First-principles data

HfCoAs₂ (P4/nmm)
functional: r2SCAN + SOC
anisotropy constant K: 0.10 MJ/m³
MAE: 0.042 meV per magnetic atom

Ti₅Mn₄In (P4/mmm)
functional: r²SCAN
convex hull distance ΔE_hull: 28 meV atom⁻¹

Sr₃Pt₈Au (R3m)
functional: r²SCAN
electric field gradient V_zz at Au: -2.05 ×10²¹ V/m²
quadrupole asymmetry parameter for gold: 0.00
magnitude of C_Q(Au): 27.1 MHz
Au NQR frequency ν_NQR (highest line): 13.6 MHz

Co₁₃Ga₃ (Amm2)
functional: r2SCAN + SOC
anisotropy constant K: 0.11 MJ/m³
anisotropy field: 0.21 T
BH_max limit: 194 kJ/m³

In0.25Al0.75As0.375P0.625/Al0.6875Ga0.3125As on GaAs(001)
functional: HSE06 + SOC
CBO (Al₀.₆₈₇₅Ga₀.₃₁₂₅As − In₀.₂₅Al₀.₇₅As₀.₃₇₅P₀.₆₂₅): 0.185 eV

B6C (R-3m), electrons
functional: HSE06 + SOC
thermopower at room temperature for a doping level of 1e+18 cm⁻³: -64 μV/K
thermopower at room temperature for a doping level of 1e+19 cm⁻³: -194 μV/K
thermopower at room temperature for a doping level of 1e+20 cm⁻³: -78 μV/K

Ni2Pd6Ag (P-6m2)
functional: r²SCAN
3d orbital population per Ni atom (occupied states): 8.6
centre of gravity of the occupied Ni 3d states with respect to the Fermi energy: -2.51 eV
4d orbital population per Pd atom (occupied states): 9.3
centre of gravity of the occupied Pd 4d states with respect to the Fermi energy: -2.63 eV
4d orbital population per Ag atom (occupied states): 9.9
centre of gravity of the occupied Ag 4d states with respect to the Fermi energy: -4.45 eV

Fe4Co5 (I4/mmm)
functional: r²SCAN
lowest volume plasmon energy E_p: 8.79 eV
localised surface plasmon Q factor (−ε_1/ε_2) for 633 nm light: 0.17

Ni₆AgAl (P4/mmm)
functional: r2SCAN + SOC
anisotropy constant K: 0.49 MJ/m³
MAE: 0.047 meV per magnetic atom
anisotropy field: 3.4 T
hardness parameter κ: 2.17
BH_max limit: 26 kJ/m³

K3NaV2Cl9 (C2/m)
functional: r2SCAN+U+rVV10 shifted to the HSE06 gap
static index of refraction (electronic only): 2.46
electronic dielectric constant: 6.90
real part of the complex refractive index at 589 nm: 1.73
optical birefringence (λ → ∞): 1.964
optical birefringence at 589 nm: 0.275
lowest photon energy with direct absorption coefficient α_dir ≥ 1 μm⁻¹: 0.54 eV

Sc₃Pd₂PtGa₃ (P6̄2m)
functional: r²SCAN
electric field gradient V_zz at Pt: 20.0 ×10²¹ V/m²
quadrupole asymmetry parameter for platinum: 0.00

ferroelectric LiNbO3 (R3c), Hf on Li's site, in the growth that favours it most
functional: r2SCAN with HSE06 band edges
remark: further charges may be stable
ΔE_f(q = +3) with the Fermi energy at the VBM: -11.00 eV